{"compound": "MnCuLa2Sr2O8", "space_group": "C2/m", "method": "HSE06", "computed Eg^dir [eV]": 1.60}